DFT results

the study of adsorption in the RPA (on RPBE's orbitals and r²SCAN's structures) gives the (001) surface of Ca3MgTe4 in Cmmm (sites: 1) an adsorption energy of H2O in the RPA of -1.15 eV.